{"compound": "BaSrCaB2O6", "space_group": "Cm, No. 8", "method": "r2SCAN", "cell volume per atom [Å³ per atom]": 13.2}
{"compound": "MgZn3STe3", "space_group": "Pm", "method": "r2SCAN", "cell volume per atom [Å³ per atom]": 27.3}